First-principles data

| formula | case | theory | remark | elastic stiffness constant C44 [GPa] | elastic stiffness constant C55 [GPa] | elastic stiffness constant C66 [GPa] |
|---|---|---|---|---|---|---|
| polar orthorhombic (Pca21) ZrO2 with Sr on 3.12% of the cation sites, compensating vacancies on 1.56% of the O sites and uncompensated vacancies on 1.56% of the O sites | stress-free, one quasi-random Zr31SrO62 cell, single domain, axis 1 the long one and 3 along the polarization as counted from fluorite | r2SCAN | not checked against measurements | 81 | 75 | 106 |
| polar orthorhombic (Pca21) ZrO2 with Sr on 6.25% of the cation sites and Nb on 12.5% of the cation sites | σ = 0, Zr26Nb4Sr2O64 SQS (one configuration), monodomain, direction 1 = longest axis, direction 3 = +P defined from the fluorite structure | PBEsol | not checked against measurements | 70 | 65 | 97 |
| polar orthorhombic (Pca21) HfO2 with Ba on 6.25% of the cation sites and compensating vacancies on 3.12% of the O sites | (001) film at -2% biaxial strain, one quasi-random Hf30Ba2O62 cell, single domain, axis 1 the long one and 3 along the polarization as counted from fluorite | LDA | not checked against measurements | 94 | 95 | 128 |
| polar orthorhombic (Pca21) Hf0.5Zr0.5O2 with La on 3.12% of the cation sites and H on 1.56% of the anion sites | stress-free, one quasi-random Zr16Hf15LaO63H cell, single domain, axis 1 the long one and 3 along the polarization as counted from fluorite | PBEsol | not checked against measurements | 85 | 84 | 120 |
| polar orthorhombic (Pca21) Hf0.5Zr0.5O2 with Ba on 3.12% of the cation sites and Ta on 6.25% of the cation sites | σ = 0, Zr15Hf14Ta2BaO64 SQS (one configuration), monodomain, direction 1 = longest axis, direction 3 = +P defined from the fluorite structure | r2SCAN+rVV10 | not checked against measurements | 88 | 89 | 125 |